DFT results

## TiVCrMn in P4mm
PBEsol results
density of states within about 0.2 eV of the Fermi level: 0.936 states/eV per atom
mean Fermi velocity: 4.079 10⁵ m/s
shear modulus (Hill average): 80.50 GPa
Young's modulus (Hill average): 214.8 GPa
elastic constant C11: 380.4 GPa
elastic constant C12: 141.2 GPa